Calculated properties

Crystal, Theory, Result
"Si(0)–Si(+2)–O pathway for silicon migration at the rough interface of (001)-oriented silicon with SiO2 (entry 30: Si–Si = 2.35 Å, Si–O–Si = 144°)", "r2SCAN (VASP, relaxed, arrangements: 3)", formation energy E_f relative to the atom in bulk crystalline Si 4.22 eV
"Li jump along the O-Si⁴⁺-O unit at site 28, with Si-O-Si bond angles of 153° and 134°, in SiO2/Si(001) interface model B at an applied strain of -1.5%", HSE06, formation energy E_f relative to the atom in bulk crystalline Si -0.73 eV; reaction energy of the hop -0.07 eV
"F hopping along Si⁰-Si³⁺-O at a thick Si(001)/SiO2 interface, model H (entry 22: Si-Si 2.42 Å, Si-O-Si 142°)", HSE06, formation energy E_f relative to the atom in bulk crystalline Si -1.73 eV; reaction energy of the hop -0.06 eV; hopping barrier 2.63 eV
"Ge hopping along O-C(for Si⁴⁺)-O at a Si(110)/SiO2 interface, model A (around 12: Si-O-Si 131° and 129°) at +4.0% strain", HSE06, formation energy E_f relative to the atom in bulk crystalline Si 2.11 eV; reaction energy of the hop 0.04 eV; hopping barrier 2.46 eV
"diffusion of boron via Si⁰–Si²⁺–O in Si(001)/SiO2 interface model B (entry 12, d(Si–Si) = 2.34 Å, ∠Si–O–Si = 138°)", HSE06, formation energy E_f relative to the atom in bulk crystalline Si 2.40 eV
"helium diffusing by the O-Si⁴⁺-O route where SiO2 meets the Si(110) substrate (interface model A, around site 15, Si-O-Si bridging angles 134° and 164°)", HSE06, formation energy E_f relative to the atom in bulk crystalline Si -1.24 eV
-0.1%-strained Si(110)/SiO2 interface model A with C migrating across site 1 on the Si³⁺–O–Si⁴⁺ path (θ(Si–O–Si) = 125°), HSE06, formation energy E_f relative to the atom in bulk crystalline Si 2.81 eV; reaction energy of the hop 1.14 eV; hopping barrier 1.95 eV
"Si⁰–Sn–O diffusion pathway of Sb, with Sn substituted for Si²⁺, in Si(001)/SiO2 interface model A (entry 32: Si–Si distance 2.36 Å, Si–O–Si angle 142°)", HSE06, formation energy E_f relative to the atom in bulk crystalline Si 0.71 eV
"hydrogen hop along the Si¹⁺–O–Si⁴⁺ bridge in model D of the interface between silicon (110) and SiO2 (crossing path 16, Si–O–Si bond angle of 140°)", "HSE06 (VASP, on relaxed structures, arrangements: 3)", formation energy E_f relative to the atom in bulk crystalline Si -0.09 eV
antimony diffusion via Si³⁺-O-Si⁴⁺ across site 5 (Si-O-Si bond angle of 127°) in model B of the SiO2/Si(110) interface, HSE06, formation energy E_f relative to the atom in bulk crystalline Si 3.35 eV
"selenium diffusing by the O-Si⁴⁺-O route where SiO2 meets the Si(001) substrate (interface model A, around site 21, Si-O-Si bridging angles 144° and 139°)", HSE06, formation energy E_f relative to the atom in bulk crystalline Si 2.51 eV; reaction energy of the hop 0.290 eV; hopping barrier 0.32 eV
"As migration along Si³⁺–O–Si³⁺ at a rough Si(001)/SiO2 interface (across site 21, Si–O–Si angle 146°)", "HSE06 (CP2K, on relaxed structures)", formation energy E_f relative to the atom in bulk crystalline Si 4.12 eV
"interfacial Si diffusion step in Ge-substituted Si(001)/SiO2 model A (route Si³⁺–Ge–Si⁴⁺, Ge at the O position, across #1, θ(Si–O–Si) = 118°)", HSE06, formation energy E_f relative to the atom in bulk crystalline Si 2.65 eV; reaction energy of the hop -0.540 eV; hopping barrier 0.26 eV
"K hop along Si2+–O–Si4+ (Si(001)/SiO2 interface, model A, crossing 15, θ(Si–O–Si) = 142°)", "r2SCAN (VASP, on a learned potential's structure, mesh: 2, repeats: 2x1x1)", formation energy E_f relative to the atom in bulk crystalline Si -6.21 eV
"interfacial gallium migration via the Si⁰-Si²⁺-O route in Si(001)/SiO2 (structural model A, entry 57, d_Si-Si = 2.32 Å, θ_Si-O-Si = 148°)", "HSE06 (VASP, on relaxed structures, arrangements: 3)", formation energy E_f relative to the atom in bulk crystalline Si 2.93 eV
"S hopping along Si³⁺-O-Si⁴⁺ at a Si(110)/SiO2 interface, model C (across 12: Si-O-Si 136°)", "HSE06 (VASP, on relaxed structures)", formation energy E_f relative to the atom in bulk crystalline Si 2.88 eV